{"formula": "Sc2RhGe2", "sg": "C2/m, no. 12", "xc": "r2SCAN", "V/N [Å^3/atom]": 18}
{"formula": "Pd7Te3", "sg": "C2/m", "xc": "r2SCAN", "Drude plasma frequency [eV]": 3.82, "Fermi-surface rms average of vF [×10⁵ m/s]": 4.16, "ρ0 × λ [×10⁻¹⁶ Ω m²]": 14.7, "plasma frequency along the direction where it is lowest [eV]": 3.05, "maximum Drude plasma frequency [eV]": 4.35, "resistivity–mean free path product along the best axis [×10⁻¹⁶ Ω m²]": 11.7}